Rh2IrGa4 in Cmmm, #65
functional: r2SCAN
C44: 33.5 GPa
C55: 66.8 GPa
C66: 83.2 GPa

LaSc3Fe in Pm-3m
functional: r2SCAN
real part of the dielectric function at 633 nm: 3.3
imaginary part of the dielectric function at 633 nm: 26